First-principles data

Q: What does r²SCAN give for Y3NbO7 in C2221?
A: The calculated smallest direct band-gap energy E_g,dir is 3.60 eV.

Task: estimate the r2SCAN+U result for Lu2MnTiO6 in P21/c.
Answer: phonon mean free path at 50% cumulative lattice thermal conductivity at 300 K (BTE, r2SCAN+U) 16.2 nm and r2SCAN+U BTE 4ph share of heat-carrying phonon scattering at T = 300 K 18.4 %